Calculated properties

Compound, Symmetry, Functional, Result
Fe₃ZnSb₈, No. 10, r2SCAN, minimum Fe–Sb interatomic distance 2.54 Å; minimum Zn–Sb interatomic distance 2.77 Å
Hf₄InGeN₂, No. 187, r2SCAN, minimum Hf–N interatomic distance 2.24 Å; minimum Hf–Ge interatomic distance 2.81 Å; minimum Hf–In interatomic distance 3.08 Å
YPdAgIn, F-43m, r2SCAN, minimum Pd–In interatomic distance 2.97 Å; minimum Y–Ag interatomic distance 2.97 Å; minimum Y–Pd interatomic distance 2.97 Å
LaPdGe₃, No. 10, r2SCAN, NN Ge–Ge separation 2.45 Å; minimum Pd–Ge interatomic distance 2.46 Å; minimum La–Ge interatomic distance 3.19 Å
ScRhIrSn, I-4m2, r2SCAN, minimum Rh–Sn interatomic distance 2.79 Å; minimum Sc–Ir interatomic distance 2.79 Å; minimum Sc–Rh interatomic distance 2.79 Å
AcRhF₇, No. 4, r2SCAN, minimum Rh–F interatomic distance 1.89 Å; minimum Ac–F interatomic distance 2.47 Å
Ti₅ZnGa₃, No. 193, r2SCAN, minimum Ti–Ga interatomic distance 2.61 Å; minimum Ti–Zn interatomic distance 2.69 Å; NN Ti–Ti separation 2.70 Å
ScTiS₃, No. 12, r2SCAN, minimum Ti–S interatomic distance 2.42 Å; minimum Sc–S interatomic distance 2.55 Å
HfZrTa4, F-43m, r2SCAN, NN Ta–Ta separation 2.77 Å; minimum Hf–Ta interatomic distance 3.25 Å; minimum Zr–Ta interatomic distance 3.25 Å
CaScRh, No. 129, r2SCAN, minimum Sc–Rh interatomic distance 2.67 Å; minimum Ca–Rh interatomic distance 3.17 Å
SrYMg₆, No. 38, r2SCAN, NN Mg–Mg separation 3.12 Å; minimum Y–Mg interatomic distance 3.34 Å; minimum Sr–Mg interatomic distance 3.39 Å
Rb₂NiAuO₄, No. 8, r2SCAN+U, minimum Ni–O interatomic distance 1.79 Å; minimum Au–O interatomic distance 1.99 Å; minimum Rb–O interatomic distance 2.78 Å
V₃Zn₃N, No. 227, r2SCAN, minimum V–N interatomic distance 2.03 Å; NN Zn–Zn separation 2.39 Å
AgNpBr₄, No. 10, r2SCAN+rVV10, minimum Ag–Br interatomic distance 2.86 Å; minimum Np–Br interatomic distance 2.87 Å
Cs₃BiSe₃, No. 198, r2SCAN+rVV10, minimum Bi–Se interatomic distance 2.67 Å; minimum Cs–Se interatomic distance 3.53 Å
Ti₄Nb₂In₃C₃, No. 15, r2SCAN, minimum Ti–C interatomic distance 2.12 Å; minimum Nb–C interatomic distance 2.14 Å; minimum Ti–In interatomic distance 3.02 Å